Simulation summary

## Mg3WO6 (space group P21/c)
DD-RSH-CAM with spin-orbit coupling results
calculated DD-RSH-CAM E<sub>g</sub>(min. direct) − E<sub>g</sub>(fundamental): 0.00 eV

## chalcopyrite copper aluminum disulfide (space group I-42d, No. 122)
DD-RSH-CAM with spin-orbit coupling results
calculated DD-RSH-CAM E<sub>g</sub>(min. direct) − E<sub>g</sub>(fundamental): 0.00 eV

## SiAs<sub>4</sub>Se<sub>8</sub> (space group F-43m, No. 216)
DD-RSH-CAM with spin-orbit coupling results
calculated DD-RSH-CAM E<sub>g</sub>(min. direct) − E<sub>g</sub>(fundamental): 0.73 eV

## Ba5P2O2 (space group Ima2)
DD-RSH-CAM with spin-orbit coupling results
calculated DD-RSH-CAM E<sub>g</sub>(min. direct) − E<sub>g</sub>(fundamental): 0.07 eV